PET-OMat-S (machine-learned potential) gives NbRuCoTi (F-43m) (remark: not the ground state; without LO-TO splitting) a highest-frequency Γ mode without LO–TO splitting of 229 cm-1. DFT-PBEsol gives Sr2MoO5 (I4mm) an average volume per atom of 16 Å^3/atom. DFT-PBEsol gives CdNbF6 (Fm-3m) (remark: doubtful: the average over energy may be far from the value at the Fermi level itself, and can even change the other way) a DOS near E_F (about ±0.2 eV) of 1.951 states/eV per atom. DFT-r2SCAN gives A15 Nb3Sn (Pm-3n) a DOS near E_F (about ±0.2 eV) of 1.426 states/eV per atom.